First-principles data

Task: estimate the DFT-r2SCAN result for the hcp Ru(0001) / W-terminated W5Si3-type W5Si3(110) junction (listed from the bottom up, matched at 16:3 surface cells, strained by up to 0.9%, each crystal's close-packed rows turned from the last one's by 9°) (remark: an idealized interface; the two crystals' first layers interlock; a lower structure may exist).
Answer: interlayer spacing (between the lower Ru and the upper W5Si3) 0.16 Å